Relaxed structures from a DFT study of Al(CH3)2 adsorbed on Al-terminated Al3Ta(110) precovered with 5.7 I per nm²

They can include metastable forms and reference structures, such as a clean host or a free molecule. Learned potentials proposed many of the starting structures, and made any amorphous part.

A slab (Al67C2H6I8Ta18), relaxed in rev-vdW-DF2 with the first 48 atoms held:
101
Lattice="10.8783 0 0 -2.7196 12.8247 0 0 0 27.5" pbc="T T F"
Al 1.36 2.138 6
Al 4.079 2.138 6
Al 6.799 2.138 6
Al 9.518 2.138 6
Al -1.36 6.412 6
Al 1.36 6.412 6
Al 4.079 6.412 6
Al 6.799 6.412 6
Al -1.36 10.687 6
Al 1.36 10.687 6
Al 4.079 10.687 6
Al 6.799 10.687 6
Al 0 0 7.36
Ta 2.72 0 7.36
Al 5.439 0 7.36
Ta 8.159 0 7.36
Ta 0 4.275 7.36
Al 2.72 4.275 7.36
Ta 5.439 4.275 7.36
Al 8.159 4.275 7.36
Al 0 8.55 7.36
Ta 2.72 8.55 7.36
Al 5.439 8.55 7.36
Ta 8.159 8.55 7.36
Al 1.36 2.138 8.72
Al 4.079 2.138 8.72
Al 6.799 2.138 8.72
Al 9.518 2.138 8.72
Al -1.36 6.412 8.72
Al 1.36 6.412 8.72
Al 4.079 6.412 8.72
Al 6.799 6.412 8.72
Al -1.36 10.687 8.72
Al 1.36 10.687 8.72
Al 4.079 10.687 8.72
Al 6.799 10.687 8.72
Ta 0 0 10.079
Al 2.72 0 10.079
Ta 5.439 0 10.079
Al 8.159 0 10.079
Al 0 4.275 10.079
Ta 2.72 4.275 10.079
Al 5.439 4.275 10.079
Ta 8.159 4.275 10.079
Ta 0 8.55 10.079
Al 2.72 8.55 10.079
Ta 5.439 8.55 10.079
Al 8.159 8.55 10.079
Al 1.357 2.142 11.411
Al 4.08 2.146 11.403
Al 6.802 2.136 11.441
Al 9.525 2.127 11.445
Al 1.349 6.417 11.42
Al 4.086 6.416 11.418
Al 6.801 6.396 11.423
Al 9.513 6.398 11.425
Al -1.358 10.682 11.443
Al 1.371 10.7 11.417
Al 4.082 10.69 11.446
Al 6.781 10.674 11.428
Ta 2.722 0.007 12.723
Ta 5.439 4.272 12.743
Ta 8.154 8.537 12.71
Ta 5.438 12.814 12.738
Ta 0 4.262 12.755
Ta 2.716 8.58 12.756
Al 2.721 4.287 12.933
Al 5.442 0.017 12.976
Al 8.16 4.248 13.014
Al -0.008 8.571 13.037
Al 5.436 8.559 12.997
Al -2.714 12.798 13.033
Al 1.333 2.158 14.102
Al 4.107 2.154 14.09
Al -1.342 6.41 14.129
Al 1.327 6.378 14.113
Al 4.118 6.391 14.116
Al 6.793 6.41 14.133
Al 1.332 10.719 14.138
Al 6.817 10.678 14.146
Al 6.816 2.136 14.197
Al 9.515 2.074 14.19
Al -1.366 10.677 14.218
Al 4.109 10.719 14.255
I 2.741 2.356 16.438
I 2.525 11.493 16.435
I 8.253 6.285 16.52
I 2.711 6.559 16.485
I 5.91 9.774 16.487
I 10.074 0.925 16.741
I -1.082 10.261 16.768
I 6.498 2.699 16.913
Al 8.391 1.815 18.633
H 9.591 4.095 18.717
H 4.666 12.272 18.836
C 7.697 0.229 19.544
C 9.177 3.403 19.465
H 9.994 3.112 20.145
H 8.432 3.957 20.059
H 6.828 0.484 20.172
H 5.747 12.619 20.203

A slab (Al67C2H6I8Ta18), relaxed in rev-vdW-DF2 with the first 48 atoms held:
101
Lattice="10.8783 0 0 -2.7196 12.8247 0 0 0 27.5" pbc="T T F"
Al 1.36 2.138 6
Al 4.079 2.138 6
Al 6.799 2.138 6
Al 9.518 2.138 6
Al -1.36 6.412 6
Al 1.36 6.412 6
Al 4.079 6.412 6
Al 6.799 6.412 6
Al -1.36 10.687 6
Al 1.36 10.687 6
Al 4.079 10.687 6
Al 6.799 10.687 6
Al 0 0 7.36
Ta 2.72 0 7.36
Al 5.439 0 7.36
Ta 8.159 0 7.36
Ta 0 4.275 7.36
Al 2.72 4.275 7.36
Ta 5.439 4.275 7.36
Al 8.159 4.275 7.36
Al 0 8.55 7.36
Ta 2.72 8.55 7.36
Al 5.439 8.55 7.36
Ta 8.159 8.55 7.36
Al 1.36 2.138 8.72
Al 4.079 2.138 8.72
Al 6.799 2.138 8.72
Al 9.518 2.138 8.72
Al -1.36 6.412 8.72
Al 1.36 6.412 8.72
Al 4.079 6.412 8.72
Al 6.799 6.412 8.72
Al -1.36 10.687 8.72
Al 1.36 10.687 8.72
Al 4.079 10.687 8.72
Al 6.799 10.687 8.72
Ta 0 0 10.079
Al 2.72 0 10.079
Ta 5.439 0 10.079
Al 8.159 0 10.079
Al 0 4.275 10.079
Ta 2.72 4.275 10.079
Al 5.439 4.275 10.079
Ta 8.159 4.275 10.079
Ta 0 8.55 10.079
Al 2.72 8.55 10.079
Ta 5.439 8.55 10.079
Al 8.159 8.55 10.079
Al 1.362 2.127 11.431
Al 4.07 2.138 11.434
Al 6.795 2.135 11.411
Al 9.522 2.123 11.413
Al 1.366 6.402 11.447
Al 4.081 6.409 11.424
Al 6.8 6.408 11.442
Al 9.51 6.403 11.426
Al 4.078 10.693 11.379
Al 6.801 10.69 11.379
Al -1.357 10.686 11.452
Al 1.358 10.69 11.453
Ta -0.003 4.261 12.701
Ta 5.435 4.304 12.741
Ta 2.722 8.533 12.717
Ta 8.16 8.525 12.727
Ta 2.719 0.005 12.772
Ta 8.157 0.021 12.864
Al 5.441 8.498 12.913
Al 0.018 0.016 12.987
Al 5.42 0.023 12.991
Al 2.713 4.304 13.032
Al 8.156 4.315 12.977
Al 0.007 8.541 13.093
Al 3.972 10.576 13.962
Al 6.904 10.575 13.969
Al 1.377 2.163 14.149
Al 4.057 2.151 14.146
Al 6.787 2.222 14.119
Al 9.53 2.227 14.121
Al -1.333 6.399 14.145
Al 1.356 6.394 14.222
Al 4.052 6.435 14.17
Al -1.333 10.686 14.201
Al 1.333 10.69 14.203
Al 6.82 6.423 14.264
I 5.434 11.866 15.857
I 5.253 7.349 16.444
I -0.1 1.856 16.528
I 5.551 2.044 16.549
I 8.649 5.619 16.522
I 1.698 5.798 16.74
I -1.958 10.221 16.91
I 1.966 10.291 16.912
H 2.727 0.682 17.652
Al -0.009 11.095 18.561
C 2.705 0.223 18.652
H 1.809 0.594 19.175
H 3.587 0.585 19.206
H 0.028 8.793 19.722
C 0.01 9.839 20.062
H -0.88 9.972 20.698
H 0.896 10.002 20.697

A slab (Al67C2H6I8Ta18), relaxed in rev-vdW-DF2 with the first 48 atoms held:
101
Lattice="10.8783 0 0 -2.7196 12.8247 0 0 0 27.5" pbc="T T F"
Al 1.36 2.138 6
Al 4.079 2.138 6
Al 6.799 2.138 6
Al 9.518 2.138 6
Al -1.36 6.412 6
Al 1.36 6.412 6
Al 4.079 6.412 6
Al 6.799 6.412 6
Al -1.36 10.687 6
Al 1.36 10.687 6
Al 4.079 10.687 6
Al 6.799 10.687 6
Al 0 0 7.36
Ta 2.72 0 7.36
Al 5.439 0 7.36
Ta 8.159 0 7.36
Ta 0 4.275 7.36
Al 2.72 4.275 7.36
Ta 5.439 4.275 7.36
Al 8.159 4.275 7.36
Al 0 8.55 7.36
Ta 2.72 8.55 7.36
Al 5.439 8.55 7.36
Ta 8.159 8.55 7.36
Al 1.36 2.138 8.72
Al 4.079 2.138 8.72
Al 6.799 2.138 8.72
Al 9.518 2.138 8.72
Al -1.36 6.412 8.72
Al 1.36 6.412 8.72
Al 4.079 6.412 8.72
Al 6.799 6.412 8.72
Al -1.36 10.687 8.72
Al 1.36 10.687 8.72
Al 4.079 10.687 8.72
Al 6.799 10.687 8.72
Ta 0 0 10.079
Al 2.72 0 10.079
Ta 5.439 0 10.079
Al 8.159 0 10.079
Al 0 4.275 10.079
Ta 2.72 4.275 10.079
Al 5.439 4.275 10.079
Ta 8.159 4.275 10.079
Ta 0 8.55 10.079
Al 2.72 8.55 10.079
Ta 5.439 8.55 10.079
Al 8.159 8.55 10.079
Al 1.355 2.139 11.4
Al 4.085 2.14 11.397
Al 9.521 2.139 11.444
Al 6.81 2.155 11.384
Al 1.372 6.396 11.412
Al 4.082 6.405 11.441
Al 6.789 6.426 11.411
Al -1.373 10.684 11.403
Al 1.35 10.665 11.39
Al 6.801 10.701 11.43
Al 9.515 6.412 11.451
Al 4.08 10.681 11.486
Ta 0.017 4.275 12.705
Ta 2.701 8.513 12.695
Ta 8.154 8.573 12.707
Ta -0.008 12.789 12.73
Ta 5.449 4.32 12.871
Al 5.425 8.6 12.936
Ta 5.44 12.817 12.881
Al 0.009 0.004 13.04
Al 2.722 4.294 12.96
Al 8.193 4.342 12.978
Al -0.016 8.496 12.969
Al 2.704 12.731 13.059
Al 6.827 2.096 13.962
Al 4.044 2.069 14.06
Al 1.313 2.189 14.066
Al 1.315 6.399 14.107
Al 6.862 6.525 14.101
Al -1.366 10.635 14.099
Al 1.349 10.6 14.066
Al 9.557 2.239 14.161
Al 4.061 6.53 14.247
Al 6.831 10.65 14.156
Al -1.352 6.426 14.255
Al 4.026 10.534 14.318
Al 8.114 0.08 15.728
I 5.884 3.656 15.891
H 3.328 9.066 16.24
C 3.734 10.09 16.263
I 2.578 1.756 16.417
I 5.874 7.303 16.432
I 0.072 10.275 16.447
I 2.394 5.84 16.477
H 5.659 0.116 16.655
H 2.976 10.74 16.715
I 9.554 2.321 16.838
I 9.508 6.382 16.853
H 4.625 10.099 16.902
I 7.234 11.206 16.851
C 6.665 0.254 17.083
H 6.707 1.244 17.556
H 4.089 12.323 17.87

A slab (Al67C2H6I8Ta18), relaxed in rev-vdW-DF2 with the first 48 atoms held:
101
Lattice="10.8783 0 0 -2.7196 12.8247 0 0 0 27.5" pbc="T T F"
Al 1.36 2.138 6
Al 4.079 2.138 6
Al 6.799 2.138 6
Al 9.518 2.138 6
Al -1.36 6.412 6
Al 1.36 6.412 6
Al 4.079 6.412 6
Al 6.799 6.412 6
Al -1.36 10.687 6
Al 1.36 10.687 6
Al 4.079 10.687 6
Al 6.799 10.687 6
Al 0 0 7.36
Ta 2.72 0 7.36
Al 5.439 0 7.36
Ta 8.159 0 7.36
Ta 0 4.275 7.36
Al 2.72 4.275 7.36
Ta 5.439 4.275 7.36
Al 8.159 4.275 7.36
Al 0 8.55 7.36
Ta 2.72 8.55 7.36
Al 5.439 8.55 7.36
Ta 8.159 8.55 7.36
Al 1.36 2.138 8.72
Al 4.079 2.138 8.72
Al 6.799 2.138 8.72
Al 9.518 2.138 8.72
Al -1.36 6.412 8.72
Al 1.36 6.412 8.72
Al 4.079 6.412 8.72
Al 6.799 6.412 8.72
Al -1.36 10.687 8.72
Al 1.36 10.687 8.72
Al 4.079 10.687 8.72
Al 6.799 10.687 8.72
Ta 0 0 10.079
Al 2.72 0 10.079
Ta 5.439 0 10.079
Al 8.159 0 10.079
Al 0 4.275 10.079
Ta 2.72 4.275 10.079
Al 5.439 4.275 10.079
Ta 8.159 4.275 10.079
Ta 0 8.55 10.079
Al 2.72 8.55 10.079
Ta 5.439 8.55 10.079
Al 8.159 8.55 10.079
Al 1.361 2.135 11.413
Al 4.083 2.124 11.415
Al 6.802 2.126 11.429
Al 9.514 2.136 11.431
Al 1.356 6.413 11.424
Al 6.807 6.398 11.423
Al 9.515 6.404 11.441
Al -1.362 10.69 11.38
Al 1.361 10.692 11.378
Al 4.074 6.409 11.451
Al 4.08 10.691 11.452
Al 6.794 10.688 11.455
Ta 0.001 4.304 12.74
Ta 5.442 4.26 12.702
Ta 2.714 8.539 12.719
Ta 8.153 8.519 12.726
Ta 8.16 0.01 12.774
Ta 2.718 0.017 12.863
Al -0.008 8.498 12.912
Al 5.457 0.019 12.985
Al 10.86 0.022 12.994
Al 2.726 4.331 13.022
Al 8.161 4.289 12.987
Al 5.43 8.542 13.094
Al -1.477 10.574 13.964
Al 1.46 10.578 13.966
Al 1.354 2.217 14.118
Al 4.092 2.225 14.125
Al 6.82 2.165 14.147
Al 9.505 2.158 14.144
Al 6.773 6.393 14.14
Al 1.383 6.441 14.166
Al 4.083 6.402 14.229
Al 4.106 10.693 14.206
Al 6.768 10.686 14.202
Al 9.494 6.412 14.265
I -0.019 11.864 15.858
I 0.183 7.344 16.441
I 5.352 1.861 16.529
I 0.119 2.052 16.549
I 7.682 5.577 16.509
I 3.769 5.865 16.76
I 7.391 10.194 16.907
I 3.468 10.315 16.913
H 8.232 0.682 17.658
Al 5.456 11.093 18.564
C 8.231 0.22 18.657
H 7.357 0.608 19.206
H 9.135 0.561 19.186
H 5.38 8.793 19.727
C 5.417 9.838 20.066
H 4.535 10.018 20.702
H 6.31 9.957 20.699

A slab (Al67C2H6I8Ta18), relaxed in rev-vdW-DF2 with the first 48 atoms held:
101
Lattice="10.8783 0 0 -2.7196 12.8247 0 0 0 27.5" pbc="T T F"
Al 1.36 2.138 6
Al 4.079 2.138 6
Al 6.799 2.138 6
Al 9.518 2.138 6
Al -1.36 6.412 6
Al 1.36 6.412 6
Al 4.079 6.412 6
Al 6.799 6.412 6
Al -1.36 10.687 6
Al 1.36 10.687 6
Al 4.079 10.687 6
Al 6.799 10.687 6
Al 0 0 7.36
Ta 2.72 0 7.36
Al 5.439 0 7.36
Ta 8.159 0 7.36
Ta 0 4.275 7.36
Al 2.72 4.275 7.36
Ta 5.439 4.275 7.36
Al 8.159 4.275 7.36
Al 0 8.55 7.36
Ta 2.72 8.55 7.36
Al 5.439 8.55 7.36
Ta 8.159 8.55 7.36
Al 1.36 2.138 8.72
Al 4.079 2.138 8.72
Al 6.799 2.138 8.72
Al 9.518 2.138 8.72
Al -1.36 6.412 8.72
Al 1.36 6.412 8.72
Al 4.079 6.412 8.72
Al 6.799 6.412 8.72
Al -1.36 10.687 8.72
Al 1.36 10.687 8.72
Al 4.079 10.687 8.72
Al 6.799 10.687 8.72
Ta 0 0 10.079
Al 2.72 0 10.079
Ta 5.439 0 10.079
Al 8.159 0 10.079
Al 0 4.275 10.079
Ta 2.72 4.275 10.079
Al 5.439 4.275 10.079
Ta 8.159 4.275 10.079
Ta 0 8.55 10.079
Al 2.72 8.55 10.079
Ta 5.439 8.55 10.079
Al 8.159 8.55 10.079
Al 1.352 2.131 11.401
Al 4.077 2.139 11.445
Al 9.518 2.131 11.4
Al 6.806 2.166 11.414
Al 1.386 6.385 11.421
Al 6.789 6.424 11.425
Al 9.511 6.41 11.441
Al -1.368 10.679 11.405
Al 1.346 10.666 11.397
Al 6.799 10.697 11.41
Al 4.083 6.401 11.458
Al 4.073 10.691 11.451
Ta 0.004 4.269 12.712
Ta 2.709 8.533 12.712
Ta 8.156 8.578 12.701
Ta -0.033 12.797 12.715
Ta 5.449 4.319 12.892
Al 8.189 4.354 12.949
Al 5.425 8.597 12.94
Ta 5.427 12.816 12.861
Al 2.72 4.259 13.049
Al -0.011 8.504 12.971
Al 2.675 12.755 13.018
Al 8.153 12.811 12.971
Al 6.768 2.069 14.018
Al 1.344 2.121 14.098
Al 9.485 2.17 14.07
Al 1.322 6.425 14.126
Al 6.849 6.557 14.117
Al -1.352 10.641 14.115
Al 1.338 10.631 14.072
Al 6.844 10.623 14.108
Al 4.003 1.996 14.192
Al -1.361 6.449 14.242
Al 4.011 10.576 14.219
Al 4.042 6.521 14.266
Al 5.187 12.475 15.685
I 6.369 3.897 15.881
H 3.495 9.702 16.286
C 3.838 10.754 16.32
I -0.129 2.297 16.442
I 5.71 7.465 16.42
I 2.358 5.707 16.48
I 0.167 10.134 16.458
I 3.649 1.5 16.739
H 2.979 11.356 16.653
I 9.442 6.373 16.841
I 7.401 11.148 16.752
H 4.588 10.733 17.128
C 7.45 0.685 17.304
H 6.373 0.904 17.351
H 8 1.63 17.398
H 7.706 0.057 18.173

A slab (Al66I8Ta18), relaxed in rev-vdW-DF2 with the first 48 atoms held:
92
Lattice="10.8783 0 0 -2.7196 12.8247 0 0 0 27.5" pbc="T T F"
Al 1.36 2.138 6
Al 4.079 2.138 6
Al 6.799 2.138 6
Al 9.518 2.138 6
Al -1.36 6.412 6
Al 1.36 6.412 6
Al 4.079 6.412 6
Al 6.799 6.412 6
Al -1.36 10.687 6
Al 1.36 10.687 6
Al 4.079 10.687 6
Al 6.799 10.687 6
Al 0 0 7.36
Ta 2.72 0 7.36
Al 5.439 0 7.36
Ta 8.159 0 7.36
Ta 0 4.275 7.36
Al 2.72 4.275 7.36
Ta 5.439 4.275 7.36
Al 8.159 4.275 7.36
Al 0 8.55 7.36
Ta 2.72 8.55 7.36
Al 5.439 8.55 7.36
Ta 8.159 8.55 7.36
Al 1.36 2.138 8.72
Al 4.079 2.138 8.72
Al 6.799 2.138 8.72
Al 9.518 2.138 8.72
Al -1.36 6.412 8.72
Al 1.36 6.412 8.72
Al 4.079 6.412 8.72
Al 6.799 6.412 8.72
Al -1.36 10.687 8.72
Al 1.36 10.687 8.72
Al 4.079 10.687 8.72
Al 6.799 10.687 8.72
Ta 0 0 10.079
Al 2.72 0 10.079
Ta 5.439 0 10.079
Al 8.159 0 10.079
Al 0 4.275 10.079
Ta 2.72 4.275 10.079
Al 5.439 4.275 10.079
Ta 8.159 4.275 10.079
Ta 0 8.55 10.079
Al 2.72 8.55 10.079
Ta 5.439 8.55 10.079
Al 8.159 8.55 10.079
Al 1.356 2.133 11.41
Al 4.079 2.123 11.416
Al 6.799 2.13 11.429
Al 9.51 2.139 11.428
Al -1.356 6.411 11.423
Al 1.358 6.409 11.438
Al 4.077 6.403 11.415
Al 6.808 6.402 11.448
Al -1.36 10.7 11.397
Al 1.356 10.693 11.417
Al 4.083 10.685 11.421
Al 6.801 10.69 11.464
Ta 8.152 0.009 12.736
Ta -0.004 4.306 12.739
Ta 5.435 4.26 12.703
Ta 2.728 8.511 12.733
Ta 8.171 8.53 12.703
Ta 2.713 0.024 12.878
Al 0.014 8.514 12.932
Al 5.449 0.007 12.974
Al 10.852 0.008 12.975
Al 2.716 4.313 12.959
Al 8.151 4.304 13.044
Al 5.457 8.546 13.073
Al -1.479 10.543 13.999
Al 6.819 2.147 14.142
Al 9.485 2.133 14.133
Al 1.341 2.225 14.11
Al 4.095 2.228 14.126
Al 4.115 6.395 14.125
Al 1.474 10.568 14.103
Al 4.161 10.73 14.114
Al 6.8 6.406 14.228
Al 9.489 6.443 14.157
Al 1.367 6.405 14.276
Al 6.787 10.7 14.261
I -0.175 11.953 15.859
I -0.258 7.359 16.437
I 5.388 1.835 16.523
I 0.044 2.135 16.526
I 3.122 5.611 16.476
I 3.183 10.272 16.529
I 7.019 5.924 16.768
I 7.091 10.652 16.84
